Calculated properties

C (Fd-3m, #227), C_i–Al_C complex by r2SCAN meta-GGA (remark: the host may rearrange around Al_C–C_i(-3)) -> triple acceptor level (3-/2-) above Ev 4.22 eV
Ca2SrTe3 (Immm, #71), Li_Sr defect by DD-RSH-CAM (remark: further charges may be stable) -> transition level (1-/1+) above Ev 0.21 eV, transition level (1-/1+) below Ec 2.55 eV
AlN, W_Al defect by DD-RSH-CAM -> triple donor level (2+/3+) above Ev 2.02 eV, triple donor level (2+/3+) below Ec 4.45 eV, double donor level (1+/2+) above Ev 2.59 eV, double donor level (1+/2+) below Ec 3.88 eV, donor level (0/1+) above Ev 4.72 eV, donor level (0/1+) below Ec 1.75 eV
Mg3TeO6 (R3), interstitial Mg by DD-RSH-CAM (remark: further charges may be stable) -> transition level (0/2+) above Ev 5.35 eV, transition level (0/2+) below Ec 1.68 eV
Zn2TeSe (P-4m2, #115), H_i defect by DD-RSH-CAM -> transition level (1-/1+) above Ev 1.45 eV, transition level (1-/1+) below Ec 0.98 eV
4H-SiC, N_C–B_C complex by HSE06 hybrid DFT -> donor level (0/1+) above Ev 0.20 eV, donor level (0/1+) below Ec 2.94 eV
α-La2S3, Mg_La defect, 4c site (0.26, 0.25, 0.96) by DD-RSH-CAM -> transition level (1-/1+) above Ev 1.05 eV, transition level (1-/1+) below Ec 0.87 eV
CdCu2SiSeS3 (Cm, #8), Pr_Cd defect by r²SCAN with HSE06 band edges (remark: 4f levels left out) -> donor level (0/1+) above Ev 2.06 eV, donor level (0/1+) below Ec 0.03 eV
sapphire (Al2O3), H_i–C_Al complex by HSE06 hybrid DFT (remark: C_Al–H_i(+2) may not be converged) -> transition level (0/2+) above Ev 3.44 eV, transition level (0/2+) below Ec 4.67 eV
AcCl3 (P6_3/m, #176), Se_Cl defect by HSE06 hybrid DFT (remark: further charges may be stable) -> acceptor level (1-/0) above Ev 2.77 eV, acceptor level (1-/0) below Ec 3.60 eV
Y4BaSi5O17 (P2_1/m, #11), K_Ba defect by HSE06 hybrid DFT (remark: further charges may be stable) -> acceptor level (1-/0) above Ev 0.76 eV, acceptor level (1-/0) below Ec 5.88 eV
Al4SrO7 (C2/c, #15), Ti_Al defect, on the 8f position with (x, y, z) = (0.17, 0.09, 0.79) by HSE06 hybrid DFT -> donor level (0/1+) above Ev 3.91 eV, donor level (0/1+) below Ec 1.64 eV